Computed values

Compound; Space group; Case; Functional; Remark; Result
KCaP; P-62m; -; HSE06; -; calculated Eg 1.20 eV
PbCdSnS3; P3m1; -; PBEsol; -; "directionally averaged hole effective mass (harmonic mean) 0.421 m₀; GH 26.52 GPa; E_VRH 70.35 GPa; elastic tensor component C11 101.6 GPa; elastic tensor component C12 51.20 GPa"
ZrCr2Mn; F-43m; in the unit cell of TiCr2Mn; BEEF-vdW; -; frequency of the lowest Γ-point optical mode (negative values denote imaginary frequencies) 281.3 cm⁻¹
Ba2SrSc; F-43m; -; PBEsol; -; "electronic DOS in a window of about ±0.2 eV centered on the Fermi energy 1.475 states/eV per atom; mean Fermi speed 1.829 10⁵ m/s; GH 10.12 GPa; E_VRH 24.86 GPa; elastic tensor component C11 22.09 GPa; elastic tensor component C12 11.84 GPa"
Nb5Ga; P2/m; -; r2SCAN+SOC; -; electronic DOS in a window of about ±0.4 eV centered on the Fermi energy 0.863 states/eV per atom
HgGa2S2Se2; C2; shear strain of +1.5% between the [100] and [010] directions; PBEsol; -; frequency of the lowest Γ-point optical mode (negative values denote imaginary frequencies) 48.85 cm⁻¹
IrCuAl4; I422; -; PET-OMat-S (machine-learned potential); without LO-TO splitting; highest-frequency Γ mode without LO–TO splitting 329 cm⁻¹
DyFe2O6; P-31m; -; r²SCAN; -; total magnetic moment per atom 0.00 μB/atom
MgPt2In; Cmcm; -; SevenNet-0 (machine-learned potential); -; volume per atom 17.1 A^3/atom
MgCdZnO3; P3m1; -1.5% uniaxial strain along [1-100]; r²SCAN; -; volume per atom 13.2 A^3/atom
RhCu2Al; P4/mmm; -; LDA; -; formation energy from the elements -0.45 eV atom⁻¹
Rb2KTcO4; I-4; at 2.5 GPa; HSE06; -; calculated Eg 2.33 eV